Task: estimate the DFT-r2SCAN result for an In atom (bonded to 6 O; 3.64 Å from the defect) at an O vacancy (charge 0; the missing O was bonded to 3 In and 1 Ga; nearest metals Ga at 1.6 Å, In at 2.0 Å, In at 2.6 Å, In at 2.6 Å and In at 3.6 Å) in amorphous In-Ga-Zn oxide (In:Ga:Zn = 3:2:1) (remark: not checked against measurements; a learned potential made the glass; with the core hole its sign may differ).
Answer: initial-state In 1s binding energy relative to the average for indium in the defect-free film 0.07 eV and ΔE<sub>B</sub>(In 1s, initial state) with respect to the same site in the defect-free cell 0.01 eV